DFT results

CdHg2Te3 (P3m1), (11-20) surface, 9.2 Å film; PET-OMAD-S (machine-learned potential); E_surf: 0.18 J/m²
TiPtSi (001) (No. 62), 7.4-Å-thick slab; PET-OMat-S (machine-learned potential); E_surf: 2.08 J/m²
rock-salt RbF (001) (No. 225), 14.4-Å-thick slab; DFT (r2SCAN); E_surf: 0.19 J/m²
BAlN2 (010) (No. 31), 15.1-Å-thick slab; DFT (r2SCAN) (remark: doubtful: it includes the strain energy of another functional's geometry); E_surf: 6.13 J/m²
GaAlP2 (P3m1), (11-20) surface, 7.8 Å film; DFT (PBE); E_surf: 0.72 J/m²
Au (001) (No. 139), 10.1-Å-thick slab; DFT (PBE) (remark: doubtful: it includes the strain energy of another functional's geometry); E_surf: 0.95 J/m² [experiment: Au (Fm-3m): mean surface energy 1.41 J/m² (at melting point, in vacuum, zero creep)]
hexagonal Y2O2S (P-3m1), (11-20) surface, 7.6 Å film; DFT (PBE); E_surf: 1.12 J/m²
Hf4CN2 (100) (No. 139), 8.9-Å-thick slab; DFT-LDA; E_surf: 1.96 J/m²
GaAl5P2As4 (010) (No. 8), 6.0-Å-thick slab; DFT (PBE); E_surf: 0.84 J/m²
MnCo (P-6m2), (11-20) surface, 3.7 Å film; DFT (PBEsol) (remark: doubtful); E_surf: 3.67 J/m²
YSc2InN4 (100) (No. 119), 11.6-Å-thick slab; DFT (PBE) (remark: doubtful: it includes the strain energy of another functional's geometry); E_surf: 0.94 J/m²
zinc-blende ZnSe (F-43m), (110) surface, 6.0 Å film; PET-OMat-S (machine-learned potential); E_surf: 0.33 J/m² [experiment: surface energy 0.6 J/m² ((110) face, fracture energy, fracture experiments)]
AlB2P3 (P3m1), (11-20) surface, 6.8 Å film; DFT (r2SCAN) (remark: doubtful: it includes the strain energy of another functional's geometry); E_surf: 1.00 J/m²
Ru2CuAl6 (100) (No. 12), 16.7-Å-thick slab; PET-MAD-S 1.6 (machine-learned potential); E_surf: 1.55 J/m²
NiVTe4 (P21/m), (010) surface, 3.6 Å film; DFT (PBE) (remark: doubtful: it includes the strain energy of another functional's geometry); E_surf: 0.19 J/m²
ZrNF (110) (No. 216), 5.5-Å-thick slab; DFT (PBE) (remark: doubtful: it includes the strain energy of another functional's geometry); E_surf: 0.96 J/m²
Pt2InAs (100) (No. 31), 5.5-Å-thick slab; r²SCAN+rVV10 (remark: doubtful: it includes the strain energy of another functional's geometry); E_surf: 1.40 J/m²
Sc2GaN3 (10-10) (No. 164), 5.5-Å-thick slab; revTPSS (remark: doubtful: it includes the strain energy of another functional's geometry); E_surf: 2.20 J/m²
PdSn (010) (No. 62), 6.0-Å-thick slab; PET-MAD-S 1.6 (machine-learned potential); E_surf: 1.09 J/m²
AgCuZn3 (11-20) (No. 156), 8.5-Å-thick slab; DFT-LDA (remark: doubtful: it includes the strain energy of another functional's geometry); E_surf: 1.40 J/m²
Y2Sc2Si3 (11-20) (No. 187), 9.4-Å-thick slab; DFT (PBE) (remark: doubtful: it includes the strain energy of another functional's geometry); E_surf: 1.08 J/m²
B1 LaAs (001), 9.3-Å-thick slab; PET-OMAD-S (machine-learned potential); E_surf: 0.49 J/m²
Be2GaTi3 (10-10) (No. 164), 11.0-Å-thick slab; PET-MAD-S 1.6 (machine-learned potential); E_surf: 2.15 J/m²
TaSiAs (100) (No. 129), 5.2-Å-thick slab; rVV10 (remark: doubtful: it includes the strain energy of another functional's geometry); E_surf: 2.04 J/m²